DFT results

Crystal  Space group  Theory  Tuned fraction of short-range exact exchange [%]  Quadratic spread of the Wannier function used to tune the functional [Å²]
monoclinic aluminum tantalum oxide AlTaO<sub>4</sub>  #12  an optimally tuned hybrid (PBE-based)  28.5  1.02
chalcopyrite ZnGeP<sub>2</sub>  -  an optimally tuned hybrid (PBE-based)  21.5  3.05
chalcopyrite MgSnAs<sub>2</sub>  -  an optimally tuned hybrid (PBE-based)  27.0  3.14
tetragonal Rb<sub>2</sub>LaNb<sub>2</sub>O<sub>7</sub>Cl  #123  an optimally tuned hybrid (PBE-based)  51.7  1.58
tetragonal silver copper aluminum telluride AgCuAl<sub>2</sub>Te<sub>4</sub>  #82  an optimally tuned hybrid (PBE-based)  34.1  3.15
monoclinic copper cadmium aluminum telluride CuCdAlTe<sub>3</sub>  #8  an optimally tuned hybrid (PBE-based)  32.8  3.10